La₃Cu₂Zn₄ [#12] by AM05 -> density of states within about 0.2 eV of the Fermi level 0.850 states/eV per atom
PdTe₂ [#164], [0001], [11̄00] shear strain component = +0.75% by DFT-HSE06 -> density of states within about 0.2 eV of the Fermi level 0.371 states/eV per atom, energy relative to the unstrained cell 0.142 meV/atom, shear stress 0.216 GPa